Simulation summary

Crystal  Space group  Theory  Bulk modulus K [GPa]
hexagonal Pd3Cu3Sn2  P-6m2  DFT-r2SCAN  143
BaCaN4  C2/m  DFT-r2SCAN  70